r²SCAN+rVV10 gives Bi<sub>2</sub>VSe<sub>4</sub> (C2/m) an average electron effective mass of 0.37 mₑ. r²SCAN+rVV10 gives Sr3Mg2Cu2Sb4 (P-3m1) an average electron effective mass of 0.49 mₑ. r2SCAN meta-GGA gives YRuZn<sub>4</sub> (F-43m) a magnetisation μ<sub>0M</sub> of 0.041 T and a DOS spin polarization at E<sub>F</sub> of 1 %. r2SCAN meta-GGA gives Fe<sub>2</sub>WAl (P4/mmm) a spectral reflectance R(λ) at 450 nm of 48 %, a spectral reflectance R(λ) at 550 nm of 51 %, a spectral reflectance R(λ) at 633 nm of 49 % and a spectral reflectance R(λ) at 650 nm of 49 %. r²SCAN+rVV10 gives FrZnAmSe<sub>3</sub> (Cmcm) a Fermi-level density of states of 0.38 per eV per atom. r2SCAN meta-GGA gives YMg<sub>2</sub>Pd<sub>4</sub>Sn (R-3m) a cell volume per atom of 17.8 Å³ per atom. r2SCAN meta-GGA gives Ag4AuIn (C2/m) an elastic stiffness constant C<sub>46</sub> of 1.5 GPa. r2SCAN meta-GGA predicts that Pt<sub>3</sub>Se<sub>2</sub> (R32) has an average Bader charge of Pt of -0.05 e and an average Bader charge of Se of 0.07 e. r²SCAN+rVV10 shifted to the HSE06 gap gives KNiPS<sub>4</sub> (P4<sub>2</sub>/mnm) a static index of refraction (electronic only) of 2.02, a high-frequency dielectric constant of 4.06, a RI at 589 nm of 2.09, a static electronic birefringence of 0.169, a refractive-index anisotropy at 589 nm of 0.201 and an Abbe value of 17. r2SCAN meta-GGA predicts that AgVTeO5 (P21/c) has an E<sub>f</sub> of -1.56 eV atom⁻¹. r2SCAN meta-GGA gives Cu<sub>3</sub>AmS<sub>3</sub> (P-31m) a principal component of the electric field gradient at the copper site of 1.55 ×10²¹ V/m², a η of the EFG at Cu of 0.28, an absolute value of the nuclear quadrupole coupling constant of copper of 8.26 MHz, a Cu NQR frequency ν<sub>NQR</sub> (highest line) of 4.18 MHz, a principal component of the electric field gradient at the sulfur site of 1.16 ×10²¹ V/m² and a η of the EFG at S of 0.12. r2SCAN meta-GGA predicts that TaNb3Mo (Cm) has an average Bader charge of Ta of 0.09 e, an average Bader charge of Nb of 0.16 e and an average Bader charge of Mo of -0.57 e. r²SCAN with spin–orbit coupling predicts that Bi3In5O12 (Ia-3d) has a SOC-induced valence-band spin splitting of 0.00 meV, a linear-in-k valence-band spin-splitting parameter of 0.00 eV Å, a conduction band spin-splitting energy of 0.00 meV and a conduction-band spin-splitting constant α of 0.00 eV Å. r2SCAN meta-GGA gives Ni<sub>8</sub>ZnSi<sub>2</sub> (C2/m) a Fermi-level density of states of 0.60 per eV per atom. r2SCAN meta-GGA predicts that BaPt<sub>2</sub>Au (R-3m) has an average Bader volume of Ba of 28.5 Å^3, an average Bader volume of Pt of 24.1 Å^3 and an average Bader volume of Au of 25.1 Å^3. r²SCAN+U gives CuGa2O4 (P4122) an average Bader volume of Cu of 8.5 Å^3, an average Bader volume of Ga of 7.8 Å^3 and an average Bader volume of O of 11.8 Å^3. r2SCAN meta-GGA gives YMg8Ni4 (I4/mmm) a spectral width of the indefinite-permittivity range of 0.00 eV and a mean imaginary part of the interband dielectric function from 800 to 2500 nm of 44. r²SCAN+rVV10 gives C<sub>2</sub>H<sub>18</sub>N<sub>8</sub>O<sub>8</sub>P<sub>2</sub> (P-1) a hole effective mass m<sub>h</sub>* at 4° from [010] of 1.8 mₑ and a hole eff. mass (5° from a) of 3.2 mₑ. r2SCAN meta-GGA predicts that BaLaZnAmO<sub>5</sub> (Fmmm) has a closest Zn–O contact distance of 1.94 Å, a closest Am–O contact distance of 2.29 Å, a closest La–O contact distance of 2.34 Å and a closest Ba–O contact distance of 2.89 Å. r²SCAN+rVV10 gives TiSbSe<sub>3</sub> (Pnma) an average Bader charge of Ti of 1.58 e, an average Bader charge of Sb of 0.99 e and an average Bader charge of Se of -0.86 e. r²SCAN+U predicts that MnSn<sub>3</sub>(PO<sub>4</sub>)<sub>4</sub> (Pm) has a splitting between the top valence band and the next same-spin band of 0.52 eV. r²SCAN+rVV10 predicts that Rb<sub>4</sub>PbBr<sub>6</sub> (R-3c) has a ΔE(VB1–VB2) of 0.00 eV. r2SCAN meta-GGA gives TiRhIrCu (F-43m) a spectral reflectance R(λ) at 450 nm of 64 %, a spectral reflectance R(λ) at 550 nm of 51 %, a spectral reflectance R(λ) at 633 nm of 57 % and a spectral reflectance R(λ) at 650 nm of 54 %. r²SCAN+rVV10 gives RaSr<sub>3</sub>Br<sub>8</sub> (I4/mmm) a m<sub>e</sub>* in the ab plane of 0.36 mₑ and an electron mass parallel to the c-axis of 0.37 mₑ.